Computed values

Formula  Case  Functional  Remark  Result
elementary step Mo(C₆H₆)(CO)₃* + * → Mo(CO)₃* + C₆H₆* on Mo(110)  -  r2SCAN+rVV10//rev-vdW-DF2  the same calculation in rev-vdW-DF2 missed its lab check; it probably has a faster way to split; only an estimate, as no saddle converged  barrier height from the adsorbed reactant to the transition state 1.13 eV; transition-state energy relative to the gas-phase reactant -4.73 eV
dissociation of adsorbed H₂ into 2 adsorbed H atoms on Ru(0001) at an O precoverage of 11.8 nm⁻²  simulation cell of 1.02 nm² in the surface plane  RPBE//rev-vdW-DF2  a stray imaginary mode, so a lower structure may lie near  barrier height from the adsorbed reactant to the transition state 0.47 eV
Al(CH₃)₃F(a) → Al(CH₃)₃(a) + F(a) on the W(110) facet  -  optB88-vdW//rev-vdW-DF2  the same calculation in rev-vdW-DF2 missed its lab check; a pose with a barely broken bond is lower; only an estimate, as no saddle converged  barrier height from the adsorbed reactant to the transition state 0.05 eV
the reaction Rh(hfac)(CO)2* → Rh(hfac)(CO)* + CO* on Rh(111)  hfac: hexafluoroacetylacetonate  optB88-vdW//rev-vdW-DF2  the same calculation in rev-vdW-DF2 missed its lab check  barrier height from the adsorbed reactant to the transition state 0.38 eV; transition-state energy relative to the gas-phase reactant -3.04 eV
reaction cyclo[C(CH3)CH2CH2CHCH]* → MeCpH* + H* on Ir(111)  MeCpH: 1-methylcyclopentadiene  optB88-vdW//rev-vdW-DF2  the same calculation in rev-vdW-DF2 missed its lab check  barrier height from the adsorbed reactant to the transition state 0.39 eV
SiH₂Cl* dissociation to SiH₂* + Cl* on the CoSi₂(110) surface exposing both Co and Si  -  optB88-vdW//rev-vdW-DF2  the same calculation in rev-vdW-DF2 missed its lab check  barrier height from the adsorbed reactant to the transition state 0.49 eV